{"formula": "ordered Ga0.8In0.2N", "sg": "No. 166", "case": "-1% biaxial strain in the (0001) plane", "xc": "PET-OMat-S (machine-learned potential)", "energy relative to the unstrained cell [meV/atom]": 3.074, "mean in-plane stress, positive in tension [GPa]": -4.840}